[SevenNet-l3i5 (machine-learned potential)] LiDy4ReCd2 in R-3m, no. 166: Hill-averaged shear modulus GH = 11.52 GPa, VRH-averaged elastic modulus E = 32.11 GPa, stiffness matrix element C11 = 71.25 GPa, stiffness matrix element C12 = 58.13 GPa, stiffness matrix element C13 = 26.44 GPa, stiffness matrix element C33 = 90.91 GPa
[PET-OMat-S (machine-learned potential)] Ag3Cu3Sn2 in Amm2, no. 38: Hill-averaged shear modulus GH = 18.19 GPa, VRH-averaged elastic modulus E = 50.93 GPa, νH = 0.400, isotropic aggregate VP = 3.461 km s⁻¹, polycrystalline transverse sound velocity = 1.415 km s⁻¹, Debye temperature from elastic constants = 184.8 K
[EAM (force field)] TaWMoAl in F-43m, no. 216: Hill-averaged shear modulus GH = 68.24 GPa, VRH-averaged elastic modulus E = 184.3 GPa, stiffness matrix element C11 = 273.6 GPa, stiffness matrix element C12 = 171.8 GPa, stiffness matrix element C44 = 83.01 GPa, νH = 0.351
[SevenNet-l3i5 (machine-learned potential)] TiCrN2 in Pmm2, no. 25: Hill-averaged shear modulus GH = 141.9 GPa, VRH-averaged elastic modulus E = 369.8 GPa, νH = 0.302, isotropic aggregate VP = 9.149 km s⁻¹, polycrystalline transverse sound velocity = 4.868 km s⁻¹, Debye temperature from elastic constants = 782.5 K
[PET-MAD-S 1.6+D3(BJ) (machine-learned potential)] InBNP in P3m1, no. 156: Hill-averaged shear modulus GH = 56.10 GPa, VRH-averaged elastic modulus E = 148.4 GPa, stiffness matrix element C11 = 252.0 GPa, stiffness matrix element C12 = 74.47 GPa, stiffness matrix element C13 = 61.24 GPa, stiffness matrix element C33 = 367.5 GPa
[MACE-MPA-0 (machine-learned potential)] AlInGa2O6 in R3, no. 146: Hill-averaged shear modulus GH = 82.62 GPa, VRH-averaged elastic modulus E = 215.9 GPa, stiffness matrix element C11 = 332.0 GPa, stiffness matrix element C12 = 152.4 GPa, stiffness matrix element C13 = 108.4 GPa, stiffness matrix element C33 = 285.4 GPa
[PBE+D3(BJ)] GeSSe in P3m1: Hill-averaged shear modulus GH = 22.00 GPa, VRH-averaged elastic modulus E = 55.82 GPa, stiffness matrix element C11 = 125.4 GPa, stiffness matrix element C12 = 44.77 GPa, stiffness matrix element C13 = 17.45 GPa, stiffness matrix element C33 = 34.45 GPa
[MACE-MPA-0 (machine-learned potential)] ZrVMn in Imma, no. 74: Hill-averaged shear modulus GH = 47.47 GPa, VRH-averaged elastic modulus E = 130.4 GPa, νH = 0.374, isotropic aggregate VP = 5.765 km s⁻¹, polycrystalline transverse sound velocity = 2.589 km s⁻¹, Debye temperature from elastic constants = 349.4 K
[PET-OMat-S (machine-learned potential)] KCaF3 in Pm-3m: Hill-averaged shear modulus GH = 25.18 GPa, VRH-averaged elastic modulus E = 64.33 GPa, stiffness matrix element C11 = 105.4 GPa, stiffness matrix element C12 = 19.53 GPa, stiffness matrix element C44 = 17.35 GPa, νH = 0.277
[MACE-MPA-0 (machine-learned potential)] Sn13Si3 in P3m1: Hill-averaged shear modulus GH = 13.51 GPa, VRH-averaged elastic modulus E = 36.80 GPa, stiffness matrix element C11 = 65.56 GPa, stiffness matrix element C12 = 37.36 GPa, stiffness matrix element C13 = 30.96 GPa, stiffness matrix element C33 = 71.00 GPa
[SevenNet-0 (machine-learned potential)] YNbO4 in Imm2: Hill-averaged shear modulus GH = 15.63 GPa, VRH-averaged elastic modulus E = 44.38 GPa, νH = 0.420, isotropic aggregate VP = 6.148 km s⁻¹, polycrystalline transverse sound velocity = 2.287 km s⁻¹, Debye temperature from elastic constants = 272.7 K
[SevenNet-l3i5 (machine-learned potential)] Li2TaNbSe6 in R3, no. 146: Hill-averaged shear modulus GH = 11.30 GPa, VRH-averaged elastic modulus E = 30.85 GPa, stiffness matrix element C11 = 55.13 GPa, stiffness matrix element C12 = 22.86 GPa, stiffness matrix element C13 = 30.89 GPa, stiffness matrix element C33 = 68.20 GPa
[MACE-MPA-0 (machine-learned potential)] Pb2CdSSe2 in Immm, no. 71: Hill-averaged shear modulus GH = 20.94 GPa, VRH-averaged elastic modulus E = 54.71 GPa, νH = 0.306, isotropic aggregate VP = 3.206 km s⁻¹, polycrystalline transverse sound velocity = 1.694 km s⁻¹, Debye temperature from elastic constants = 187.5 K
[PET-OMat-S (machine-learned potential)] Ti5SnN6 in C2/m, no. 12: Hill-averaged shear modulus GH = 106.7 GPa, VRH-averaged elastic modulus E = 277.9 GPa, νH = 0.303, isotropic aggregate VP = 7.921 km s⁻¹, polycrystalline transverse sound velocity = 4.213 km s⁻¹, Debye temperature from elastic constants = 646.7 K
[GFN1-xTB (tight binding)] Co8GeSi7 in R3, no. 146: Hill-averaged shear modulus GH = 74.17 GPa, VRH-averaged elastic modulus E = 197.0 GPa, stiffness matrix element C11 = 288.5 GPa, stiffness matrix element C12 = 138.5 GPa, stiffness matrix element C13 = 148.3 GPa, stiffness matrix element C33 = 269.9 GPa
[PET-OMat-S (machine-learned potential)] Ni4GeSi3 in R3: Hill-averaged shear modulus GH = 34.54 GPa, VRH-averaged elastic modulus E = 96.78 GPa, stiffness matrix element C11 = 231.0 GPa, stiffness matrix element C12 = 130.7 GPa, stiffness matrix element C13 = 136.0 GPa, stiffness matrix element C33 = 201.9 GPa